DFT results

compound  space group  case  lab value  method  result
BiScTe3 (bismuth scandium telluride)  R3m  -  -  HSE  calculated band-gap energy 1.51 eV
Tb2Ir2Hg  C2/c  (001) surface  -  r²SCAN  work function 3.26 eV
tetragonal scheelite bismuth vanadium tetraoxide  I4_1/a  neutral missing O atom (Va(O))  -  r²SCAN  change in net spin moment caused by a single vacancy 2 μ_B
Zr-Hg compound Zr5Hg3  I4/mcm  (211)-oriented surface  -  r²SCAN  work function 3.99 eV
La2Mn3ZnGe4 (lanthanum manganese zinc germanide)  P4_2/mcm  -  -  r²SCAN  site magnetic moment (max.) 3.73 μ_B; μ_0M_s 0.00 T; Fermi-level spin polarization magnitude 0.00 %; ferromagnetic stabilization energy relative to the lowest competing magnetic order -58 meV per magnetic atom
high-temperature clinoenstatite (magnesium metasilicate)  -  -  -  r²SCAN  single-particle level of the hole polaron measured from the VBM 2.34 eV; energy gain upon hole self-trapping 0.915 eV
Ta-W compound TaW3  Immm  (001)-oriented surface  -  r²SCAN  surface energy σ 3.37 J/m^2
MoBe8Si7As12P4  P1  -  -  r²SCAN  V/N 18.6 A^3/atom
GdV2O4 (gadolinium vanadium oxide)  Pnma  -  -  HSE  calculated band-gap energy 0.76 eV
CeNiGe (cerium nickel germanide)  P6_3/mmc  (10-13)-oriented surface  -  r²SCAN  surface energy σ 1.24 J/m^2
antimony dioxide (SbO2)  Pnna  -  SbO2 (phase not stated): formation enthalpy -113.5 kcal/mol, or -1.641 eV/atom (298 K)  r²SCAN  E_form -1.49 eV/atom
ordered In0.25Ga1.75O3  P-1  -  -  r²SCAN  V/N 10.9 A^3/atom
MgCd2Se2S  Cmc21  -  -  HSE06 with spin-orbit coupling where it matters, averaged at 300 K, over all directions  HSE06 mean hole effective mass mh* 1.27 m0
Sm3SbO7  Cmcm  (110)-oriented surface  -  r²SCAN  surface energy σ 1.31 J/m^2
Mg8Ga16Si7CAs32  I-42m  -  -  r2SCANh  calculated band-gap energy 1.57 eV
monoclinic gadolinium orthoniobate  -  -  -  r²SCAN  lowest formation energy of an AB + BA antisite defect pair 2.79 eV
orthorhombic thulium manganite  -  -  -  r²SCAN  shear modulus G 83 GPa; Young's modulus E 215 GPa
RbCuTe3  P21/c  -  -  HSE  calculated smallest direct band-gap energy Eg,dir 1.08 eV; calculated band gap in the presence of spin-orbit coupling 0.93 eV
Sn2Sb2Te5  P-3m1  -  -  vdW-DF-cx  calculated band gap of the free-standing monolayer 0.49 eV
UHf2N4 (uranium hafnium nitride)  Cmcm  neutral missing N atom (v(N)), N-rich conditions  -  r²SCAN  energy of formation 3.60 eV
CaCu2O4 (calcium copper oxide)  I4_1/a  -  -  r²SCAN  electronic part of the relative permittivity at the r²SCAN level 8.08
Sc-W-Ru compound Sc2WRu3  Cmmm  -  -  r²SCAN  V/N 15.8 A^3/atom
Mn7F16 (manganese fluoride)  R-3  -  -  r2SCAN+U  elongation of the Wulff shape 1.39; equilibrium morphology flatness 1; Wulff area ratio A_{hkl}/A_total for the dominant form 81 %; ⟨γ⟩_Wulff 0.44 J/m^2; formation energy ΔEf for a 5 nm crystallite -2.812 eV/atom; Wulff crystal sphericity 0.861
Y15PdAu16  Fm-3m  (111) surface  -  r²SCAN  surface energy σ 1.02 J/m^2